{"formula": "OH-terminated α-cristobalite SiO2(101) with 4.9 single Si-OH groups per nm²", "case": "band of the antisymmetric C-H stretch of CH3 bonded to Hf (2 modes per cell) at the reacting site after the step O-H* + Hf(MeCp)2Me(OMe) → O-Hf(MeCp)Me(OMe)* + MeCpH, cell covering 1.6 square nanometres", "xc": "r2SCAN+rVV10", "remark": "such values missed their lab check in r2SCAN+rVV10; the product may have lower forms", "ν̃_harm of the band's lowest-wavenumber component [cm-1]": 3066, "maximum harmonic wavenumber among the band's modes [cm-1]": 3078}
{"formula": "OH-modified Si(111) with one Si–OH bond at every surface Si atom", "case": "band of the bend of OH bonded to Si (mixed with the motion of the slab's own bonds; Si-O stretch of OH bonded to Si; 9 modes per cell), cell covering 1.2 square nanometres", "xc": "r2SCAN+rVV10", "remark": "an idealized termination", "ν̃_harm of the band's lowest-wavenumber component [cm-1]": 905, "maximum harmonic wavenumber among the band's modes [cm-1]": 943}